First-principles data

Ir(111) on top of ZnO(10−10) / r2SCAN+rVV10 with HSE06 band edges / electron Schottky barrier: 0.559 eV; vs lab value: Ir on ZnO: Schottky barrier for electrons 0.69 eV ((000-1) face, O-polar, ideality factor 1.58, I-V)
PrOCl(001) (P4/nmm) contacted by TiN(100) (Fm-3m) / r2SCAN+rVV10 with HSE06 band edges (remark: this method failed a lab check: a barrier's change between two metals on one substrate; 4f levels left out) / electron Schottky barrier: 0.800 eV / hole Schottky barrier: 5.09 eV
Y2SiO5(20-1) (C2/c) contacted by Ni2Si(100) (Pnma) / r2SCAN+rVV10 with HSE06 band edges (remark: this method failed a lab check: a barrier's change between two metals on one substrate) / electron Schottky barrier: 2.54 eV / hole Schottky barrier: 4.02 eV
SiS2(100) (Ibam) contacted by FeAl3Si2(110) (Pbcn) / r2SCAN+rVV10 with HSE06 band edges (remark: this method failed a lab check: a barrier's change between two metals on one substrate) / electron Schottky barrier: 0.725 eV / hole Schottky barrier: 3.15 eV
KAlF4(001) (P4/mbm) contacted by AuZn(100) (Pm-3m) / r2SCAN+rVV10 with HSE06 band edges (remark: this method failed a lab check: a barrier's change between two metals on one substrate) / electron Schottky barrier: 4.30 eV / hole Schottky barrier: 5.40 eV
Y2SiO5(11-1) (C2/c) contacted by SrPd2(111) (Fd-3m) / r2SCAN+rVV10 with HSE06 band edges (remark: this method failed a lab check: a barrier's change between two metals on one substrate) / electron Schottky barrier: 1.35 eV / hole Schottky barrier: 5.21 eV
Sr3GeO(010) (Pnma) contacted by Nb(100) (Im-3m) / r2SCAN+rVV10 with HSE06 band edges (remark: this method failed a lab check: a barrier's change between two metals on one substrate) / electron Schottky barrier: 0.638 eV / hole Schottky barrier: 0.0192 eV
In2Ge2O7(111) (C2/m) contacted by TaRu(110) (P4/mmm) / r2SCAN+rVV10 with HSE06 band edges (remark: this method failed a lab check: a barrier's change between two metals on one substrate) / electron Schottky barrier: -0.123 eV / hole Schottky barrier: 4.00 eV
Ga2O3(0001) (R-3c) contacted by CrB(021) (Cmcm) / r2SCAN+rVV10 with HSE06 band edges (remark: this method failed a lab check: a barrier's change between two metals on one substrate) / electron Schottky barrier: 0.829 eV / hole Schottky barrier: 3.81 eV
Ba2OTe(001) (P4/nmm) contacted by Ni2B(110) (I4/mcm) / r2SCAN+rVV10 with HSE06 band edges (remark: this method failed a lab check: a barrier's change between two metals on one substrate) / electron Schottky barrier: 0.0670 eV / hole Schottky barrier: 2.35 eV
CaMg2As2(0001) (P-3m1) contacted by Pt2Si3(0001) (P6_3/mmc), fit 2 / r2SCAN+rVV10 with HSE06 band edges (remark: this method failed a lab check: a barrier's change between two metals on one substrate) / electron Schottky barrier: 0.380 eV / hole Schottky barrier: 1.46 eV
Al4CO4(110) (Cmc2_1) contacted by Cu(111) (Fm-3m) / r2SCAN+rVV10 with HSE06 band edges (remark: this method failed a lab check: a barrier's change between two metals on one substrate) / electron Schottky barrier: 2.59 eV / hole Schottky barrier: 2.61 eV
ML SnSe2 supported on TiN(110) / r2SCAN+rVV10 with HSE06 band edges (remark: the sheet didn't stay whole; this method failed a lab check: a barrier's change between two contacts, against spectra) / electron Schottky barrier: 0.00302 eV / hole Schottky barrier: 1.43 eV
ErSb/InGaP2(110) interface / r2SCAN with HSE06 band edges (remark: this method failed a lab check: a barrier's change between two contacts on one III–V crystal; this method failed a lab check: a barrier's change between two nitrides or other such compounds on Si or Ge; 4f levels left out) / electron Schottky barrier: 0.804 eV / hole Schottky barrier: 0.930 eV
Si3Ge(210) (P-4m2) [diamond structure (310)] contacted by Ag(100) (Fm-3m) / r2SCAN+rVV10 with HSE06 band edges (remark: this method failed a lab check: a barrier's change between two metals on one substrate) / electron Schottky barrier: 0.571 eV / hole Schottky barrier: 0.254 eV
P6/mmm TiB2(10-12) on Pnnm PtO2(110) / r2SCAN+rVV10 with HSE06 band edges (remark: this method failed a lab check: a barrier's change between two metals on one substrate) / electron Schottky barrier: 1.16 eV / hole Schottky barrier: 0.951 eV
GaAs(110) (F-43m) contacted by NbP(001) (I4_1md) / r2SCAN+rVV10 with HSE06 band edges (remark: this method failed a lab check: a barrier's change between two metals on one substrate) / electron Schottky barrier: 0.916 eV / hole Schottky barrier: 0.389 eV
ZrCl2(0001) (R3m) contacted by Fe3Si(111) (Fm-3m) / r2SCAN+rVV10 with HSE06 band edges (remark: this method failed a lab check: a barrier's change between two metals on one substrate) / electron Schottky barrier: 0.472 eV / hole Schottky barrier: 0.896 eV
NaCl(100) (Fm-3m) contacted by HoMg(100) (Pm-3m) / r2SCAN+rVV10 with HSE06 band edges (remark: this method failed a lab check: a barrier's change between two metals on one substrate; 4f levels left out) / electron Schottky barrier: 0.738 eV / hole Schottky barrier: 5.95 eV
BaZrO3(100) (Pm-3m) contacted by Mg(0001) (P6_3/mmc) / r2SCAN+rVV10 with HSE06 band edges (remark: this method failed a lab check: a barrier's change between two metals on one substrate) / electron Schottky barrier: 0.338 eV / hole Schottky barrier: 4.34 eV
InAs(110) (F-43m) contacted by Fe3Al2Si4(010) (Cmcm) / r2SCAN+rVV10 with HSE06 band edges (remark: this method failed a lab check: a barrier's change between two metals on one substrate) / electron Schottky barrier: -0.483 eV / hole Schottky barrier: 0.773 eV
NiSi2 on BAs(001) / r2SCAN with HSE06 band edges (remark: this method failed a lab check: a barrier's change between two contacts on one III–V crystal; this method failed a lab check: a barrier's change between two nitrides or other such compounds on Si or Ge) / electron Schottky barrier: 1.40 eV / hole Schottky barrier: 0.362 eV
ZnSe(100) (F-43m) contacted by TaSb2(001) (C2/m) / r2SCAN+rVV10 with HSE06 band edges (remark: this method failed a lab check: a barrier's change between two metals on one substrate) / electron Schottky barrier: 0.851 eV / hole Schottky barrier: 1.49 eV
NbGe2/Si(111) interface / r2SCAN with HSE06 band edges / electron Schottky barrier: 0.536 eV / hole Schottky barrier: 0.583 eV
ZrCoBi(110) (F-43m) contacted by ErMg(110) (Pm-3m) / r2SCAN+rVV10 with HSE06 band edges (remark: this method failed a lab check: a barrier's change between two metals on one substrate; 4f levels left out) / electron Schottky barrier: 0.531 eV / hole Schottky barrier: 0.764 eV
P63/mmc Ti(0001) on I4/mmm Bi2O2Se(103) / r2SCAN+rVV10 with HSE06 band edges (remark: this method failed a lab check: a barrier's change between two metals on one substrate) / electron Schottky barrier: -0.322 eV / hole Schottky barrier: 1.27 eV
CaZn2As2(0001) (P-3m1) contacted by RuB2(110) (Pmmn), fit 4 / r2SCAN+rVV10 with HSE06 band edges (remark: this method failed a lab check: a barrier's change between two metals on one substrate) / electron Schottky barrier: 0.840 eV / hole Schottky barrier: 0.373 eV
R-3m Bi(01-12) on Pmc21 AlGaN2(100) [wurtzite (11-20)] / r2SCAN+rVV10 with HSE06 band edges (remark: this method failed a lab check: a barrier's change between two metals on one substrate) / electron Schottky barrier: 2.04 eV / hole Schottky barrier: 2.35 eV
P-3m1 PtTe2(0001) on P42/mnm MgF2(101) / r2SCAN+rVV10 with HSE06 band edges (remark: this method failed a lab check: a barrier's change between two metals on one substrate) / electron Schottky barrier: 3.79 eV / hole Schottky barrier: 5.84 eV
ZrO2(110) (Pca2_1) contacted by TiAl(101) (P4/mmm), fit 2 / r2SCAN+rVV10 with HSE06 band edges (remark: this method failed a lab check: a barrier's change between two metals on one substrate) / electron Schottky barrier: 1.20 eV / hole Schottky barrier: 4.30 eV
LiOH(001) (P4/nmm) contacted by Al(100) (Fm-3m) / r2SCAN+rVV10 with HSE06 band edges (remark: this method failed a lab check: a barrier's change between two metals on one substrate) / electron Schottky barrier: 3.88 eV / hole Schottky barrier: 2.31 eV
Ni(111) on ZnO(10−10) (wurtzite structure) / r2SCAN+rVV10 with HSE06 band edges / electron Schottky barrier: 0.347 eV; vs lab value: Ni on ZnO: Schottky barrier for electrons 0.613 eV (MBE film on sapphire, I-V)